Computed values

Within DFT (LDA), w-BN in P63mc (remark: doubtful: it includes the strain energy of another functional's geometry) is found to have a ΔE relative to P63/mmc of -48.00 meV per atom.
Within GFN1-xTB (tight binding), diamond (carbon) is found to have a ΔE relative to P63/mmc of -212.6 meV per atom.